First-principles data

Y₂CSe(10-14) (R-3m, No. 166)
functional: r²SCAN
γ_surf: 0.79 J/m^2

M-fergusonite lutetium orthoniobate
functional: HSE06
theoretical minimum direct band gap: 5.32 eV
theoretical band gap with SOC: 5.23 eV

Ag₂BeSiTe₄ (I-42m, No. 121)
functional: phonons at Γ and the response to a field (r²SCAN)
static relative permittivity supplied to AMSET: 11.6
effective phonon energy for polar optical scattering: 24 meV

BaCdPF (P4/nmm, No. 129)
functional: HSE06
net spin moment: 0.00 Bohr magnetons per atom

RbNa₂AsO₄ (I-42m, No. 121)
functional: r²SCAN
net spin moment: 0.00 Bohr magnetons per atom

TiGeO₄ (Cmmm, No. 65)
functional: r²SCAN+U+rVV10
modulus of rigidity (G): 133 GPa
Young's modulus E: 339 GPa

Zn₂ScSbO₆ (R3, No. 146)
functional: r²SCANh
remark: without LO-TO splitting
highest Γ-point phonon frequency: 680 cm-1

SnGe7Te8 (R3m)
functional: r²SCAN+rVV10
static dielectric constant: 82.6